When the reaction [C4H9S]* + Ta(NMe2)5 → NMe2* + [C4H9S]Ta(NMe2)4 (Ta(NMe2)5 = pentakis(dimethylamido)tantalum) at a full inhibitor layer of butanethiol (bound by BuSH → C4H9S* + ½ H2; 5.7 per nm²), less one molecule per cell, on clean Ru(0001) (surface cell area 1.57 nm², p = 10 Pa) is calculated with transition-state theory on rev-vdW-DF2//r2SCAN+rVV10 (remark: not checked against measurements; a structure isn't fully relaxed; an inhibitor lifts off the surface, over an unknown barrier; from a constrained structure, not a true saddle; the final products' energy is unknown; with estimated vibrations), the log10 of the net rate per site in s⁻¹, ignoring competing reactions (150 °C) is -77.0, the log10 of the net rate per site in s⁻¹, ignoring competing reactions (250 °C) is -63.6 and the log10 of the net rate per site in s⁻¹, ignoring competing reactions (350 °C) is -54.4.
We ran PBEsol on r2SCAN+rVV10 geometries on La substituting for Zr paired with an O vacancy at the 180° domain wall on (100) in polar orthorhombic (Pca2₁) ZrO2 (with the tetragonal pattern reversed and the polar layers in register, charge +1, defect at (0, 0, 0) and (0.25, -0.25, -0.25) of the non-polar parent's cell, 3-fold O site, one defect per 51 Å² of wall) (remark: not checked against measurements; the wall slides freely from some places; the wall is held partway through a step, so it depends on the defects' spacing; uncorrected for its images' field, which can attract the wall) and found that its binding energy to the wall (positive if they attract) is 0.806 eV.